Simulation summary

HSE06 ΔSCF on r²SCAN geometries run on amorphous mixed oxide of indium, gallium and zinc in the atomic proportions 1:3:6, Zn atom (neighbours O at 1.95, 2.11 and 2.23 Å; H at 1.73 Å; nearest metal Zn at 2.67 Å; 1.66 Å from the defect) at an O vacancy with one H 2.3 Å away (charge -1; as H on metal; the missing O was bonded to 1 Ga and 3 Zn; the metals nearest to the vacant site are Ga at 1.5 Å, Zn at 1.7 Å, Zn at 1.7 Å, Zn at 2.6 Å and In at 3.4 Å) (remark: not checked against measurements; a learned potential made the glass; metals trap two of the electrons, and in HSE06 such forms are almost never as stable as charge +1; without the cell's charged background, about 0.2 eV higher per unit of positive charge) finished: Zn 2p BE shift vs. mean Zn BE of the defect-free film = 0.18 eV
r²SCAN ΔSCF run on amorphous Ga-Zn oxide (Ga:Zn = 1:5), Zn atom (with a share of the trapped electrons; neighbours O at 2.01, 2.08 and 2.25 Å; nearest metal Zn at 2.52 Å; 2.78 Å from the defect) at interstitial H (charge -1; as a hydroxyl; nearest metals Zn at 2.5 Å, Zn at 2.5 Å, Zn at 2.8 Å, Zn at 2.9 Å and Ga at 3.0 Å) (remark: not checked against measurements; a learned potential made the glass; metals trap two of the electrons, and in HSE06 such forms are almost never as stable as charge +1; includes a lasting rearrangement of the glass; without the cell's charged background, about 0.2 eV higher per unit of positive charge) finished: Zn 2p BE shift vs. mean Zn BE of the defect-free film = 0.62 eV
PBEsol ΔSCF on HSE06 geometries run on amorphous Al₂O₃/amorphous In₃GaZn₂O₈ heterostructure, Zn atom (bonded to 2 O at 1.93 to 1.96 Å, 1 Zn at 2.57 Å and 1 Al at 2.64 Å; 1.7 Å from the defect's centre; 0.7 Å into the amorphous In3GaZn2O8 from the interface) at an O vacancy (charge 0; 0.4 Å into the amorphous Al2O3 from the interface) in a stack (remark: atoms' shifts narrowly missed their lab check; one small model of the interface) finished: Zn 2p binding energy shift relative to the average inside the defect-free amorphous In₃GaZn₂O₈ = 0.80 eV, initial-state Zn 2p CLS vs. the mean line of the defect-free a-In₃GaZn₂O₈ interior = 1.22 eV, final-state term in ΔEB(Zn 2p), taking the interior mean of the defect-free amorphous In₃GaZn₂O₈ as zero = -0.42 eV
LAK ΔSCF on r²SCAN geometries run on amorphous In-Zn oxide (In:Zn = 1:2), Zn atom (neighbours O at 1.90, 1.92 and 1.96 Å; nearest metal Zn at 2.91 Å; 2.24 Å from the defect) at an O vacancy (charge +2; the missing O was bonded to 2 In and 2 Zn; nearest metals In at 2.2 Å, Zn at 2.2 Å, In at 2.3 Å, Zn at 2.8 Å and Zn at 3.4 Å) (remark: not checked against measurements; a learned potential made the glass; without the cell's charged background, about 0.2 eV higher per unit of positive charge) finished: Zn 2p BE shift vs. mean Zn BE of the defect-free film = 0.79 eV
HSE06 ΔSCF on r²SCAN geometries run on amorphous gallium-zinc oxide (5:1 Ga:Zn), Zn atom (neighbours O at 1.95, 1.97, 1.98 and 2.00 Å; nearest metal Ga at 3.16 Å), defect-free, quenched sample 8 (remark: not checked against measurements; a learned potential made the glass) finished: Zn 2p BE shift vs. mean Zn BE of the defect-free film = -0.04 eV
PBEsol ΔSCF on r²SCAN geometries run on zinc-blende ZnSe (#216), selenium divacancy (v(Se)–v(Se)), charge +2, atom: Zn with 2 Zn at 2.57 to 3.28 Å and 2 Se at 2.58 to 2.75 Å, part of the defect (remark: such values missed their lab check, which had only other elements) finished: Zn 2p core-level shift (CLS) referenced to the ideal bulk crystal = 0.65 eV
r²SCAN ΔSCF run on amorphous In-Ga-Zn oxide (In:Ga:Zn = 2:1:2), Zn atom (with a share of the trapped electrons; neighbours O at 1.91, 2.03, 2.18 and 2.34 Å; nearest metal Zn at 2.44 Å; 2.59 Å from the defect) at interstitial H (charge -1; as a hydroxyl; nearest metals Zn at 2.6 Å, In at 2.6 Å, In at 2.9 Å, In at 2.9 Å and In at 3.0 Å) (remark: not checked against measurements; a learned potential made the glass; it may ionize in a larger cell; metals trap two of the electrons, and in HSE06 such forms are almost never as stable as charge +1; without the cell's charged background, about 0.2 eV higher per unit of positive charge) finished: Zn 2p BE shift vs. mean Zn BE of the defect-free film = -0.64 eV
LAK ΔSCF on r²SCAN geometries run on amorphous mixed oxide of indium, gallium and zinc in the atomic proportions 1:1:2, metal atom (of those within 4 Å) whose 1s level changes most at an O vacancy (charge +2) (remark: not checked against measurements; a learned potential made the glass; without the cell's charged background, about 0.2 eV higher per unit of positive charge; some sites include a lasting rearrangement of the glass) finished: Zn 2p XPS binding-energy shift from the element's average in the defect-free film (mean over 22 Zn-occupied sites) = 0.70 eV, ΔEB(Zn 2p) relative to the Zn average in the defect-free film (minimum of 22 Zn sites) = -0.14 eV, highest zinc 2p binding-energy shift among the 22 sites occupied by zinc, with that element's mean in the defect-free film taken as zero = 1.02 eV, mean Zn 2p core-level binding-energy shift over the 18 sites bonded to 3 O (relative to the Zn mean in the defect-free film) = 0.76 eV, mean Zn 2p core-level binding-energy shift over the 3 sites bonded to 4 O (relative to the Zn mean in the defect-free film) = 0.43 eV
HSE06 ΔSCF run on amorphous SiO₂/amorphous InGaZnO₄ heterostructure, Zn atom (bonded to 1 N at 1.91 Å and 3 O at 1.92 to 2.08 Å; bonded to the added N; 0.5 Å into the amorphous InGaZnO4 from the interface) at an O vacancy with added N (charge +1; 0.3 Å into the amorphous InGaZnO4 from the interface) in a stack (remark: atoms' shifts narrowly missed their lab check; one small model of the interface; includes a wider rearrangement of the stack) finished: Zn 2p binding energy shift relative to the average inside the defect-free amorphous InGaZnO₄ = 0.30 eV
LAK ΔSCF on r²SCAN geometries run on amorphous InGaZnO4 (cooled at 3 K/ps), Zn atom (with a share of the trapped electrons; neighbours O at 1.94, 2.08 and 2.32 Å; H at 1.75 Å; nearest metal Ga at 2.53 Å; 1.33 Å from the defect) at an O vacancy holding one H (charge -1; as H on metal; the missing O was bonded to 1 In, 1 Ga and 2 Zn; nearest metals Zn at 1.3 Å, Ga at 1.9 Å, Zn at 1.9 Å, In at 2.6 Å and Ga at 3.2 Å) (remark: not checked against measurements; a learned potential made the glass; it may ionize in a larger cell; metals trap two of the electrons, and in HSE06 such forms are almost never as stable as charge +1; without the cell's charged background, about 0.2 eV higher per unit of positive charge) finished: Zn 2p BE shift vs. mean Zn BE of the defect-free film = -0.10 eV
r²SCAN ΔSCF run on amorphous indium-zinc oxide (1:3 In:Zn), metal with a share of the trapped electrons at an O vacancy holding one H (charge -1; with two electrons trapped on metals) (remark: not checked against measurements; a learned potential made the glass; without the cell's charged background, about 0.2 eV higher per unit of positive charge; most sites may ionize in a larger cell; some sites aren't minima in HSE06; some sites include a lasting rearrangement of the glass; most sites are probably less stable than at charge +1) finished: Zn 2p XPS binding-energy shift from the element's average in the defect-free film (mean over 25 Zn-occupied sites) = 0.13 eV, ΔEB(Zn 2p) relative to the Zn average in the defect-free film (minimum of 25 Zn sites) = -0.31 eV, highest zinc 2p binding-energy shift among the 25 sites occupied by zinc, with that element's mean in the defect-free film taken as zero = 0.51 eV, mean Zn 2p core-level binding-energy shift over the 7 sites bonded to 2 O (relative to the Zn mean in the defect-free film) = 0.30 eV, Zn 2p core-level shift (CLS) from the mean Zn 2p binding energy of the defect-free film, averaged over the 3 sites with 2 O and 1 H nearest neighbours = 0.29 eV, mean Zn 2p core-level binding-energy shift over the 14 sites bonded to 3 O (relative to the Zn mean in the defect-free film) = 0.01 eV
LAK ΔSCF on r²SCAN geometries run on amorphous In-Ga-Zn oxide (In:Ga:Zn = 5:1:3), Zn atom (neighbours O at 1.99, 2.03, 2.04 and 2.21 Å; H at 1.66 Å; nearest metal In at 2.99 Å; 1.66 Å from the defect) at an O vacancy holding one H (charge -1; as H on metal; the missing O was bonded to 3 In and 1 Zn; nearest metals In at 1.6 Å, In at 2.0 Å, Zn at 2.1 Å, In at 2.7 Å and In at 3.4 Å) (remark: not checked against measurements; a learned potential made the glass; it may ionize in a larger cell; metals trap two of the electrons, and in HSE06 such forms are almost never as stable as charge +1; without the cell's charged background, about 0.2 eV higher per unit of positive charge) finished: Zn 2p BE shift vs. mean Zn BE of the defect-free film = -0.29 eV
HSE06 ΔSCF on r²SCAN geometries run on amorphous mixed oxide of indium, gallium and zinc in the atomic proportions 1:3:2, Zn atom (neighbours O at 1.95, 1.97 and 2.01 Å; H at 1.72 Å; nearest metal Zn at 2.89 Å; 1.7 Å from the defect) at an O vacancy holding two H (charge 0; as two H on metals; the missing O was bonded to 1 Ga and 3 Zn; nearest metals Zn at 1.7 Å, Zn at 2.0 Å, Ga at 2.3 Å, Zn at 2.9 Å and Ga at 3.2 Å) (remark: not checked against measurements; a learned potential made the glass) finished: Zn 2p BE shift vs. mean Zn BE of the defect-free film = 0.21 eV
r²SCAN ΔSCF run on amorphous gallium-zinc oxide (1:2 Ga:Zn), Zn atom (neighbours O at 1.89, 1.92, 1.98 and 2.06 Å; nearest metal Zn at 3.00 Å; 2.43 Å from the defect) at interstitial H (charge +1; as a hydroxyl; nearest metals Ga at 2.3 Å, Zn at 2.4 Å, Ga at 2.4 Å, Ga at 2.6 Å and Zn at 2.7 Å) (remark: not checked against measurements; a learned potential made the glass; without the cell's charged background, about 0.2 eV higher per unit of positive charge) finished: Zn 2p BE shift vs. mean Zn BE of the defect-free film = 0.12 eV
LAK ΔSCF on r²SCAN geometries run on amorphous indium-zinc oxide (1:5 In:Zn), Zn atom (neighbours O at 1.93, 1.94 and 2.02 Å; H at 1.69 Å; nearest metal Zn at 2.70 Å; 1.69 Å from the defect) at an O vacancy holding one H (charge +1; as H on metal; the missing O was bonded to 1 In and 3 Zn; nearest metals Zn at 2.0 Å, Zn at 2.2 Å, In at 2.6 Å, Zn at 2.7 Å and Zn at 3.2 Å) (remark: not checked against measurements; a learned potential made the glass; without the cell's charged background, about 0.2 eV higher per unit of positive charge) finished: Zn 2p BE shift vs. mean Zn BE of the defect-free film = 0.06 eV